DFT results

Task: estimate the r2SCAN+rVV10 with HSE06 band edges result for a molybdenum substitutional on vanadium in tetragonal VO(PO4) (P4/n) (remark: further charges may be stable).
Answer: no. of unpaired e⁻ (charge +1) 0.00 and no. of unpaired e⁻ (charge 0) 1

Task: estimate the r2SCAN with HSE06 band edges result for a chlorine substitutional on oxygen in monoclinic ScVO2(SeO3)2 (P21/c) (4e (0.42, 0.06, 0.13)).
Answer: no. of unpaired e⁻ (charge +1) 0.00 and no. of unpaired e⁻ (charge 0) 1